DFT results

Calculations on Si$_2$CSn in Pmm2 with GGA-PBE yield a first-shell C bond distance (max.) of 1.916 Å.